First-principles data

| Crystal | Symmetry | System | Method | Remark | Result |
|---|---|---|---|---|---|
| ReP3 | Pnma | free holes | HSE06+SOC | - | highest power factor normalised by the relaxation time at 600 K with a Seebeck coefficient of magnitude no less than 100 microvolts per K 9.9 ×10¹⁰ W/(m K² s) |
| Bi4GeTe7 | P-3m1 | - | r2SCAN+SOC | The undoped crystal's own electrons and holes change the coefficient by 10 μV/K or more up to 10¹⁹ per cm³ at 300 K, up to 10²⁰ at 600 K and up to 10²⁰ at 900 K, and the second set's often at heavier doping and lower temperature too. Those values hang on the gap, and on giving electrons and holes the same relaxation time. r2SCAN can close a real gap. HSE06 gives these bands a gap of 0.01 eV | Seebeck coefficient Sa of the undoped material at 300 K -6 μV K⁻¹; Seebeck coefficient Sa of the undoped material at 600 K 6 μV K⁻¹; Seebeck coefficient Sa of the undoped material at 900 K -16 μV K⁻¹; intrinsic Seebeck coefficient along the c axis at 300 K 229 μV K⁻¹; intrinsic Seebeck coefficient along the c axis at 600 K 274 μV K⁻¹ |
| Ti5TaCo4 | P4/mmm | - | r2SCAN+SOC | - | magnetocrystalline anisotropy K 0.28 MJ/m³; E_MCA 0.063 meV per magnetic atom; μ₀H_a 2.6 T; magnetic hardness parameter κ 2.14; theoretical (BH)_max 16 kJ/m³ |
| Fm-3m Ag(111)/P-62m TaN(10-10) | - | - | r2SCAN+rVV10 | - | work of separation 2.31 J/m^2; minimum interfacial distance 2.86 Å; contact potential difference Φ(Ag) − Φ(TaN) -0.19 eV |
| FeAlF6 | R-3 | - | r2SCAN+SOC | - | Fe orbital moment for magnetization along the c axis 0.010 Bohr magnetons; orbital moment μL of Fe for spins parallel to the a axis 0.011 Bohr magnetons |
| NaBaP3O9 | P212121 | Ba on Na's site | r2SCAN with HSE06 band edges | - | (+/−) transition level above the valence band 5.24 eV; (+/−) transition level below the conduction band 2.22 eV |
| Rb6Au4F | P4/mnc | - | DFT (r2SCAN) | - | principal component of the electric field gradient at the gold site -16.2 ×10²¹ V/m²; quadrupole asymmetry parameter for gold 0.56; size of the Au NMR quadrupolar coupling CQ 214 MHz; highest ν_NQR(Au) 113 MHz |
| trirutile Fe2TeO6 | - | - | r2SCAN+SOC | - | Fe orbital moment for magnetization along the c axis 0.016 Bohr magnetons; orbital moment μL of Fe for spins parallel to the a axis 0.015 Bohr magnetons |